Computed values

Within rev-vdW-DF2 on r2SCAN+rVV10 geometries, one Ar atom on free-standing monolayer 1H-MoSe2 with O in place of one Se of the upper face (at the transition state for passing through) (remark: bonds of the sheet break open; new bonds form within the sheet) is found to have a total m<sub>spin</sub> of 2 μB. a one-layer AgScP<sub>2</sub>Se<sub>6</sub> sheet adopting the CuInP<sub>2</sub>S<sub>6</sub> structure (relaxed from a polar start, dipole pointing up) was studied in PBEsol with spin-orbit coupling (remark: not checked against measurements; it has no polar well), where its valence band edge E<sub>v</sub> at the zone centre relative to the vacuum above the top surface equals -5.574 eV and its E<sub>C</sub>(K) − E<sub>vac</sub>,top equals -4.098 eV. Pca21-phase HfO<sub>2</sub> with strontium on 3.12% of its cation sites, 1.56% of its O sites vacant to compensate and a further 3.12% vacant without compensation (stress-free, one quasi-random Hf31SrO61 cell, uniform polarization reversal with the polar and spacer layers swapping roles) was studied in GGA-PBEsol (remark: not checked against measurements), where its polarization switching barrier equals 70.6 meV per formula unit, its energy difference between the reversed and initial states at fixed dopant positions equals 33.4 meV per formula unit and its switched charge density along c divided by two (P<sub>s</sub>) equals 48.7 μC/cm2. Within r2SCAN+rVV10, a C atom (in C8H19HfN2O2; bonded to 2 O and C) of the adsorbed product of the step O-Hf(NEtMe)3* + AcOH → O-Hf(NEtMe)2(OAc)* + HNEtMe (earlier: Hf(NEtMe)4 binds at O-H and loses NEtMe as HNEtMe) on α-cristobalite SiO2(101) with 4.9 single silanols per nm² (coverage 0.61 per nm²) (remark: the product may have lower forms) is found to have a shortest C–O bond length of 1.26 angstrom, a distance from C to its farthest bonded O neighbor of 1.29 angstrom, a d(C–C) of 1.49 angstrom and a Δz above the uppermost heavy atom of the adsorbate-free surface of 2.2 angstrom. Ru on Si's site in 4H-SiC (P63mc) (4H polytype, charge -1, spin 1/2, on the hexagonal site of Si, about Cs symmetry, nucleus: Ru with 4 C at 2.00 to 2.07 Å, part of the defect and with the most spin) was studied in PBEsol on HSE06 geometries (remark: not checked against measurements), where its ¹⁰¹Ru NQCC (eQV_zz/h) equals -188 MHz. Within HSE, La on Zr's site next to Ta on Hf's site in HfZrO4 (Pc) (polar orthorhombic phase, Hf and Zr in alternate (001) planes, charge +1, spin 1/2, about C1 symmetry, nucleus: Ta with 7 O at 1.93 to 2.24 Å, part of the defect, 5.12 Å from the atom with the most spin) (remark: transition-metal guests' couplings missed their lab check; a lower, rearranged state exists; the PAW potential made test molecules' isotropic parts too large; the isotropic part lacks core polarization; in a test radical the isotropic part was over 25% off the all-electron value) is found to have an A<sub>iso</sub>(¹⁸¹Ta) of -1.00 MHz. Within DFT-LDA, Be/Hf co-doped rocksalt GaN with 8.33% Be and 8.33% Hf on the cation sites (stress-free, one quasi-random Ga40Be4Hf4N48 cell) (remark: the same calculation in r2SCAN+rVV10 missed its lab check) is found to have a total energy difference with respect to the wurtzite phase of 686.4 meV per formula unit. Within rev-vdW-DF2//r2SCAN+rVV10, SiH3(NiPr2) adsorbed on bare bixbyite In2O3(111) (coverage 0.56 per nm², intact) (remark: not checked against measurements; at best metastable, as a reacted form is lower in r2SCAN+rVV10) is found to have an adsorbate binding energy E<sub>b</sub> (more negative = stronger binding) of -0.84 eV. Within r²SCAN, Ru at the coincidence interface of Mo(110) with N-terminated TiN(111) (substituting for Mo 2.9 Å from the interface plane, one solute atom per 0.98 nm², matched at 14:13 surface cells, rotated by 0.8°, TiN strained by 0.2% and -2.7%) (remark: not checked against measurements; an idealized interface, with no sites tried inside the TiN) is found to have a segregation energy relative to a substitutional site in bulk Mo (negative = favorable segregation) of -0.55 eV. A C–Y defect pair (C<sub>O</sub>–Y<sub>Hf</sub>) in o-hafnium(IV) oxide (Pca2<sub>1</sub>) (charge 0, spin 1/2, on the O site with 4 Hf at a mean 2.18 Å, about C1 symmetry, nucleus: Hf with 7 O at 1.99 to 2.26 Å, 4.54 Å from the atom with the most spin) was studied in DD-PBE0 on HSE06 geometries (remark: the electron may be partly the host's own; the isotropic part lacks core polarization), where its ¹⁷⁷Hf isotropic hyperfine parameter a<sub>iso</sub> equals 10.2 MHz and its ¹⁷⁷Hf anisotropic hyperfine parameter b (A∥ = a + 2b) equals 0.90 MHz. The etch step (*Si)(*SiH)2SiI + HI(g) → (*Si)(*SiH)SiI2 + *SiH2 (HI breaking the Si-Si chain bond) on hydrogen-terminated silicon (110) with one Si-H bond per top-layer atom (1.25 nm² cell) was studied in RPBE//r2SCAN+rVV10 (remark: r2SCAN+rVV10 missed its lab check on barriers; no saddle was found), where its ΔE‡ relative to the adsorbed reactants equals 2.21 eV. HF-mediated Ti–O bond scission in the TiO<sub>2</sub> model cluster Ti(OH)F<sub>2</sub>-OTi(OH)<sub>3</sub> in water (3 further explicit waters, etchant at 1 mol/L, a path on which the metal first binds the new group) was studied in ωB97M-V/SMD//B3LYP-D4 (remark: this method missed its lab check; rough, as its top isn't a saddle; the metal has fewer neighbors than in many solids, so may react far more easily than its film; the metal may hold too few waters; ωB97M-V's barriers on metals are below measured ones; forms with a further bridge, which can be much lower, were left out), where its ΔG‡ component at 25 °C from the electronic energy in vacuum equals 151.6 kJ/mol, its continuum solvation correction ΔΔG_solv to the free-energy barrier at 25 °C equals -97.3 kJ/mol, its zero-point component ΔE<sub>ZPE</sub> of the Gibbs activation energy at 25 °C equals 5.7 kJ/mol, its thermal enthalpy contribution to the Gibbs free energy of activation at 25 °C equals -1.3 kJ/mol and its entropy correction (-TΔS) to the Gibbs activation energy at 25 °C equals 0.6 kJ/mol. One impact of a neutral 25 eV Ar atom on Ge(100)-(2×1), with one Cl on each dimer atom (incident along the normal, on a line that passes 0.90 Å from Cl 2.0 Å above the top and 0.65 Å from Ge at the top, slab at 0 K) was studied in PBEsol on r2SCAN geometries (remark: not checked against measurements; one trajectory, not a mean), where its E(relaxed slab) + E(departed species at rest) − E(initial slab) − E(free projectile) equals 1.48 eV. Within optB88-vdW//rev-vdW-DF2, the reaction Cu(cyclo[CH2CH2CHCHCH2CHCHCH])(hfac)* → Cu(hfac)* + cyclo[CH2CH2CHCHCH2CHCHCH]* on Al/Cu-terminated θ-CuAl2(101) (hfac: hexafluoroacetylacetonate) (remark: this method puts whole depositions too far uphill; a bond is so stretched that an adsorbate may be little more than its pieces) is found to have a reaction energy E<sub>rxn</sub>, non-interacting separate adsorbates of -0.36 eV. A Si atom (in C3H9Si; bonded to 3 C, and to O of the surface) of reacted SiMe3Cl (split into C3H9Si (on O) and Cl (on Sn)) on bare rutile SnO2(110) (coverage 0.78 per nm²) was studied in r2SCAN on r2SCAN+rVV10 geometries (remark: other products may be lower), where its net Bader charge of the silicon atom in the ground state equals 2.88 e, its Bader charge on Si in the core-hole state, including the charge of the hole equals 2.15 e and its adsorbate's uptake of Bader electrons in response to core ionisation (overstates the charge transfer) equals 0.26. Within r2SCAN ΔSCF on r2SCAN+rVV10 geometries, a C atom (bonded to H, N and C; one of 2 alike) of intact adsorbed pyridine on clean (111)-oriented Cu<sub>2</sub>O surface (coverage 0.81 per nm²) (remark: not checked against measurements; another termination may be more stable; the surface is metastable, as it has a lower form; includes a rearrangement of the slab) is found to have an initial-state part of the C 1s shift (relative to C bonded to H, N and C in gaseous pyridine) of 1.79 eV. Within HSE06 on r2SCAN geometries, a Zn atom (bonded to 4 O; to 5 O without the defect; 1.98 Å from the defect) at an O vacancy (charge +2; the missing O was bonded to 1 Ga and 3 Zn; nearest metals Ga at 1.8 Å, Zn at 2.0 Å, Zn at 2.3 Å, Zn at 2.5 Å and Ga at 2.9 Å) in amorphous In-Ga-Zn oxide (In:Ga:Zn = 1:1:4) (remark: such values missed their lab check; a learned potential made the glass) is found to have a ⁶⁷Zn NMR quadrupolar coupling parameter C_Q of -30.2 MHz. Within r²SCAN, a free-standing wire, 0.98 nm across and running along [2-1-10], of Al<sub>3</sub>Pd<sub>2</sub> (P-3m1) (20 atoms per repeat, as Al12Pd8) (remark: this method missed its lab check on elements' work functions) is found to have a work function of 4.26 eV. Within PBEsol ΔSCF on HSE06 geometries, an O atom (bonded to 2 Si at 1.65 to 1.66 Å with an angle of 142°; 3.0 Å from the defect's centre; 0.1 Å into the Si from the Si/SiO2 interface at the channel's upper face) at interstitial H (charge 0; spin moment 1 μB; 1.3 Å into the amorphous SiO2 from the Si/SiO2 interface at the channel's upper face) in a stack of ZrO2/SiO2 on Si(001) (remark: atoms' shifts narrowly missed their lab check; one small model of the interface; the mean of any spin-split line; includes this model's interface dipole) is found to have an O 1s core-level shift (CLS) referenced to the mean binding energy within the a-SiO<sub>2</sub> on the channel's upper side in the absence of the defect of -1.00 eV. An In atom (neighbours O at 2.08, 2.10, 2.10, 2.20, 2.25 and 2.26 Å; nearest metal Ga at 2.99 Å; 6.74 Å from the defect) at an O vacancy holding one H (charge 0; as H on metal; the missing O was bonded to 1 In, 2 Ga and 1 Zn; nearest metals Ga at 1.8 Å, Ga at 2.2 Å, In at 2.4 Å, Zn at 2.9 Å and Ga at 3.6 Å) in a-In–Ga–Zn–O with cation ratio In:Ga:Zn = 2:3:1 was studied in LAK on r2SCAN geometries (remark: not checked against measurements; a learned potential made the glass; it may ionize in a larger cell; the isotropic part lacks core polarization; this form is never the stable one in HSE06), where its isotropic hyperfine interaction with the indium-115 nucleus equals 146 MHz, its A<sub>min</sub>(¹¹⁵In) (hyperfine principal value of smallest magnitude) equals 144 MHz, its ¹¹⁵In hyperfine coupling tensor principal component (intermediate in magnitude) equals 144 MHz and its ¹¹⁵In hyperfine interaction along the principal axis of strongest coupling equals 150 MHz. The reaction SiH2(g) → SiH2* (addition to dangling bonds; the Si atom bridges the two sites) at the two atoms of one dimer (bare C and bare C) on otherwise H-covered C(001)-2×1 (diamond) (1.01 nm² cell) was studied in r2SCAN+rVV10 (remark: a structure isn't fully relaxed), where its difference in zero-point energy between the product and the separated reactants (product minus reactants) equals 0.18 eV. the homogeneous gas reaction of Mo(CH<sub>2</sub>CHCHCH<sub>2</sub>)<sub>2</sub> with N<sub>2</sub>O yielding MoO(CH<sub>2</sub>CHCHCH<sub>2</sub>)<sub>2</sub> and N<sub>2</sub> by transfer of an oxygen atom was studied in ωB97X-D3(BJ), where its ΔS<sub>r</sub>(T = 298 K, P = 1 bar) equals -0.4 J/(mol K) and its ΔZPE of reaction equals -3.7 kJ/mol. Within PBEsol on HSE06 geometries, C on O's site with added H (charge +7; 2.9 Å into the amorphous InGa3Zn2O8 from the interface; nearest its centre are O at 0.9 Å, C at 1.5 Å and H at 1.5 Å) in a stack of a-HfO<sub>2</sub>-coated a-InGa<sub>3</sub>Zn<sub>2</sub>O<sub>8</sub> (remark: atoms' shifts narrowly missed their lab check; one small model of the interface; includes a wider rearrangement of the stack; an unsure alignment; atoms move off their sites) is found to have a change in initial-state O 1s binding energy caused by the defect at one atom 0.9 Å from its centre of 1.28 eV, a change in initial-state O 1s binding energy caused by the defect at one atom 1.8 Å from its centre of 1.52 eV, a change in initial-state O 1s binding energy caused by the defect at one atom 1.9 Å from its centre of 3.26 eV, a change in initial-state Ga 2p binding energy caused by the defect at one atom 2.0 Å from its centre of 1.33 eV, a change in initial-state O 1s binding energy caused by the defect at one atom 2.6 Å from its centre of 2.44 eV and a change in initial-state Ga 2p binding energy caused by the defect at one atom 2.7 Å from its centre of 0.85 eV. The (243) surface of TiN (Fm-3m) (unreconstructed, vicinal to N-ended (111), second lowest-energy edge termination in PBEsol at midway chemical potentials, whose least coordinated atom is N with 2 neighbours, stoichiometric) was studied in GGA-PBEsol (remark: not checked against measurements; may include a rearrangement that the flat terrace's cell can't make), where its surface energy per unit area (chemical potentials midway between the pure elements' limits) equals 4.04 J/m2. Within DFT-LDA, perovskite KTaO<sub>3</sub>:Na (4 Na_K per 8 f.u.) (one quasi-random cell, stress-free, space group Pmmm, pseudocubic axes a ≤ b ≤ c) (remark: not checked against measurements; functionals give different space groups; the soft mode is very sensitive to the pseudopotentials; includes local shifts around the defects) is found to have an ionic contribution to the polarization based on formal charges of 0.0 μC/cm2. Within ωB97X-D3(BJ), the homogeneous gas reaction GeH<sub>4</sub> + F → GeH<sub>3</sub> + HF (abstraction by F) is found to have a r(Ge–H) of the reacting bond in the first reactant of 1.53 angstrom, a Mayer bond order of the reacting Ge-H bond in the first reactant of 0.96 and a net charge on the Ge atom in reactant 1 by Hirshfeld partitioning of 0.24 e. heavily doped ZnTe (F-43m) with 3.12% substitution of Te by Sb ([Sb] = 5.6×10²⁰ cm⁻³) (periodic array of neutral dopants, at the undoped r2SCAN+rVV10 lattice, no spin-orbit coupling) was studied in r²SCAN (remark: not checked against measurements), where its shift of the lowest VBM sublevel (doped − undoped) equals -0.477 eV, its lowest-sublevel spectral weight of the split valence band edge E<sub>v</sub> equals 11 %, its shift caused by doping in the second lowest of the levels split from the top of the valence band equals 0.148 eV and its spectral weight of the second-lowest sublevel of the split valence band edge equals 88 %. vacancy-compensated Sr-doped ZrO<sub>2</sub> in the antipolar Pbca structure, 6.25% Sr on cation sites, 3.12% V_O on O sites (clamped to the polar phase's (111) plane at +2% biaxial strain, in its own lowest orientation, one quasi-random Zr30Sr2O62 cell) was studied in HSE06 on r2SCAN+rVV10 geometries (remark: not checked against measurements), where its relative energy ΔE (vs. monoclinic film) equals -16.9 meV per formula unit. Fe incorporated on the Si sublattice (Fe<sub>Si</sub>) in silicon carbodiimide nitride (Aea2) was studied in HSE (remark: less sure for a partly filled d or f shell; the host's gap may be too narrow; this method missed its lab check), where its acceptor level (0/-) above E<sub>v</sub> equals 0.88 eV, its acceptor level (0/-) below E<sub>c</sub> equals 4.90 eV, its double acceptor level (-/2-) above E<sub>v</sub> equals 3.84 eV and its double acceptor level (-/2-) below E<sub>c</sub> equals 1.95 eV. An O atom (bonded to 1 In, 1 Ga and 1 Zn; 3.20 Å from the defect) at an O vacancy holding one H (charge +1; as H on metal; the missing O was bonded to 1 In and 2 Ga; nearest metals Ga at 1.9 Å, In at 2.1 Å, Ga at 2.4 Å, Zn at 2.8 Å and In at 3.6 Å) in amorphous In-Ga-Zn oxide (In:Ga:Zn = 1:2:1) was studied in HSE06 on r2SCAN geometries (remark: such values missed their lab check; a learned potential made the glass), where its ¹⁷O QCC (C_Q) equals 6.73 MHz. Within HSE, B incorporated on the O sublattice (B<sub>O</sub>) in ferroelectric lithium metaniobate (remark: the host's gap is unsure) is found to have a triple donor level (3+/2+) below E<sub>c</sub> of 0.73 eV, a transition level (2+/-) below E<sub>c</sub> of 0.65 eV and a transition level (-/3-) below E<sub>c</sub> of 0.38 eV. Cl on IrSi(011) (b < a < c), Si-terminated and precovered with 5.1 F adatoms/nm² (1.57 nm² cell) was studied in rev-vdW-DF2, where its smallest bond length between Cl of the adsorbate and Ir of the surface equals 2.45 angstrom.